Computed values

vacancy-ordered double perovskite HfCs$_{2}$Cl$_{6}$ (temperature: 300) was studied in Boltzmann equation in r2SCAN, where its mean width of the phonons, as a share of their frequency, at 300 K by the Boltzmann equation in r2SCAN equals 9.8 %. WK$_{2}$O$_{4}$ in Fd$\bar{3}$m (temperature: 300) was studied in Boltzmann equation in PET-MAD, on a structure that the potential relaxed and DFT didn't, where its share of the heat-carrying phonons' scattering that is by four-phonon collisions at 300 K by the Boltzmann equation in a learned potential equals 16 % and its free path beyond which half of the heat is carried at 300 K by the Boltzmann equation in a learned potential equals 9.7 nm. Ti$_{6}$ZnCa$_{5}$O$_{18}$ in P3 was studied in r²SCAN, where its magnetic moment equals 0.00 μB per atom. Within r²SCAN, Ca$_{2}$Na$_{2}$Br$_{3}$Cl$_{3}$ in P1 is found to have a density of 2.71 g/cm³, an energy above competing phases of 16 meV/atom and a cohesive energy of 3.71 eV/atom. Within anisotropic Eliashberg theory in r2SCAN, ScGeH in Cmcm is found to have a superconducting temperature by anisotropic Eliashberg theory in r2SCAN of 0.6 K. Within r2SCAN+rVV10, Bi$_{2}$NdLiNa$_{2}$ in P3m1 is found to have a volume of 26.9 Å³ per atom. VO$_{2}$F in P2$_{1}$ was studied in HSE, where its computed least direct gap equals 2.92 eV. Zn$_{4}$Ag$_{2}$NiYb$_{2}$ in Cm was studied in PET-OMat, Reuss's bound at 300 K (on a structure that the potential relaxed and DFT didn't), where its Reuss bulk modulus at 300 K by a learned potential equals 82 GPa. CuAu-I-type GaSb$_{0.5}$As$_{0.5}$ was studied in HSE, where its computed least direct gap equals 0.57 eV, its density equals 5.40 g/cm³ and its energy above competing phases equals 35 meV/atom. In experiments on GaSb0.5As0.5 (alloy, F-43m), the band gap is 0.81 eV. LuCs$_{3}$Ge$_{3}$O$_{9}$ in Cmcm was studied in r²SCAN, where its static dielectric constant equals 9.3. O3-ScNaO$_{2}$ in R$\bar{3}$m was studied in r²SCAN, where its static dielectric constant equals 14.6. Within r²SCAN, InCsH$_{4}$ in R3m is found to have a density of 3.07 g/cm³, an energy above competing phases of 49 meV/atom and a cohesive energy of 2.20 eV/atom. Within r2SCAN+rVV10, ZnSrBaN$_{2}$ in P4/mmm is found to have a bulk modulus of 67 GPa. Within r2SCAN+rVV10, Zn7Se5Br4 in I-4m2 is found to have a holes' distance to the next band at their edge of 0.00 eV, an electrons' least distance to the next band, among the states near their edge of 0.51 eV, a holes' least distance to the next band, among the states near their edge of 0.00 eV and a mean electron mass within the layers of 0.18 mₑ. Within r2SCAN+rVV10, K2HfO3 in P63/mcm is found to have a density of 5.33 g/cm³, an energy above competing phases of 100 meV/atom and a cohesive energy of 5.52 eV/atom. Cs2S2O7 in C2 was studied in HSE, where its computed band gap equals 6.80 eV.